Computed values

We ran r2SCAN meta-GGA on tetragonal ZrPd9Bi2 (space group P4/mmm) and found that its N(E_F) including spin-orbit coupling is 0.54 per eV per atom. When tetragonal Mg3Pd2Sn (space group P4/mmm) is calculated with r2SCAN meta-GGA, the N(E_F) including spin-orbit coupling is 0.34 per eV per atom.